First-principles data

Compound  Space group  System  Method  Remark  Result
Co3Pt2Ni3  P-4m2, #115  -  PBEsol  -  volume 11.7 Å³/atom
Ge2Si  Pmn21, #31  -  LDA  -  formation energy 0.02 eV/atom
SrPbZr2O6  I-42m, #121  +3% biaxial strain in the (001) plane  PBEsol  without LO-TO splitting  highest zone-center phonon frequency 784 cm-1
ordered SnS1.75Se0.25  R3m, #160  -  HSE06@PBE  -  theoretical smallest direct gap 1.715 eV
Pt3PdGeSi3  Pm, #6  at 16 GPa  optB88-vdW  -  volume 14.7 Å³/atom
ordered PbZr0.5Ti0.5O3  I4/m, #87  -  PBE  doubtful  mean electron effective mass 0.80 m_e
ordered Ta0.5Nb0.5Se4  P422, #89  -  PET-MAD-S 1.6 (machine-learned potential)  -  elastic constant C44 26.78 GPa
TaAg3  Pm-3m  -3% uniaxial strain along [111]  AM05  -  density of states within about 0.2 eV of the Fermi level 1.788 states/eV per atom; uniaxial stress, positive in tension -4.812 GPa
wurtzite InSb  P63mc  -1% biaxial strain in the (0001) plane  AM05  -  lowest optical phonon at the zone centre (negative if imaginary) 31.24 cm⁻¹
VW3Ge2Si6  Cm, #8  -  PET-MAD-S 1.6 (machine-learned potential)  -  bulk modulus 188 GPa
Mg3Zn2CdTe6  P31m, #157  -  HSEsol  -  theoretical band gap 2.20 eV
Laves phase KBi2  -  -  TPSS  -  volume 36.6 Å³/atom